Computed values

When the (311) L12 Co3V surface (thickness t = 6.3 Å) is calculated with DFT (PBEsol) (remark: doubtful), the net magnetization is 0.61 Bohr magnetons per atom.
When the (100) surface of EuCoGe3 (I4mm) (4.2 Å film) is calculated with DFT (PBEsol) (remark: doubtful), the net magnetization is 1.48 Bohr magnetons per atom.
We ran DFT (PBEsol) on the (100) Ni8Pt2Fe surface (#12) (thickness t = 6.2 Å) and found that its net magnetization is 0.86 Bohr magnetons per atom.
As measured, SnCo2Sc (Fm-3m) has a saturation moment per atom of 0.255 μB (at 4.2 or 5 K). We ran hybrid DFT (HSE06) on SnCo2Sc (#123) and found that its net magnetization is 0.29 Bohr magnetons per atom.
We ran DFT (r2SCAN) on the (001) PaCl4 surface (#141) (thickness t = 9.4 Å) and found that its net magnetization is 0.20 Bohr magnetons per atom.
When the (100) surface of LaCoSb2 (P4/nmm) (8.7 Å film) is calculated with DFT (PBEsol), the net magnetization is 0.09 Bohr magnetons per atom.
We ran DFT (PBEsol) on the (10-10) In2Pd4Ti3 surface (#164) (thickness t = 15.4 Å) and found that its net magnetization is 0.09 Bohr magnetons per atom.
When Er2Si2O7 (C2/m) is calculated with OFR2, the net magnetization is 0.55 Bohr magnetons per atom.
When the (001) RhMnP surface (#62) (thickness t = 10.5 Å) is calculated with DFT (r2SCAN), the net magnetization is 1.21 Bohr magnetons per atom.
When the (110) surface of TiMnRhCo (F-43m) (6.3 Å film) is calculated with DFT (PBEsol), the net magnetization is 1.03 Bohr magnetons per atom.
When Heusler AlRh2Mn is calculated with r²SCAN+rVV10, the net magnetization is 1.08 Bohr magnetons per atom.
When the (11-20) surface of FeCo3Pd2 (P3m1) (3.9 Å film) is calculated with HSEsol, the net magnetization is 1.69 Bohr magnetons per atom.
When KH2MnPO5 (Pmn21) is calculated with LDA+U (remark: not the ground state), the net magnetization is 0.50 Bohr magnetons per atom.
We ran DFT (r2SCAN) on the (100) Cu2USi2 surface (#139) (thickness t = 3.9 Å) (remark: doubtful: the cell isn't fully relaxed) and found that its net magnetization is 0.61 Bohr magnetons per atom.
When a slab cut parallel to the (10-10) plane of GaRhLa (about 12 Å thick, orientation given in the ordered crystal's axes, with neodymium in place of the outermost lanthanum) is calculated with DFT (PBEsol), the net magnetization is 0.41 Bohr magnetons per atom.
When the (100) InPd2Gd2 surface (#127) (thickness t = 3.8 Å) is calculated with DFT (r2SCAN), the net magnetization is 2.96 Bohr magnetons per atom.
We ran DFT (PBEsol) on the (100) Fe2UCSi surface (#63) (thickness t = 3.7 Å) and found that its net magnetization is 0.00 Bohr magnetons per atom.
We ran r²SCAN+rVV10 on the (100) MnBaPF surface (#129) (thickness t = 5.9 Å) and found that its net magnetization is 0.75 Bohr magnetons per atom.
When the (001) surface of VPd2NiGe2 (P21/m) (7.2 Å film) is calculated with DFT (r2SCAN), the net magnetization is 0.46 Bohr magnetons per atom.
When the (0001) IrCaO3 surface (#148) (thickness t = 19.4 Å) is calculated with optB88-vdW, the net magnetization is 0.19 Bohr magnetons per atom.
When Ir8Fe (#139) is calculated with DFT (r2SCAN), the net magnetization is 0.22 Bohr magnetons per atom.
We ran DFT (PBEsol) on V2MnCa2O8 (#12) and found that its net magnetization is 0.38 Bohr magnetons per atom.
We ran DFT (r2SCAN) on the (100) ZnPt5Mn2 surface (#55) (thickness t = 5.4 Å) and found that its net magnetization is 1.14 Bohr magnetons per atom.
When the (100) PtFe8 surface (#139) (thickness t = 4.3 Å) is calculated with HISS, the net magnetization is 2.77 Bohr magnetons per atom.